| compound | symmetry | case | theory | energy in PBE above the lower structure in its try's report [meV per atom] |
|---|---|---|---|---|
| Na3POS3 | R3m | compare: structure | PBE against the same structure | 28 |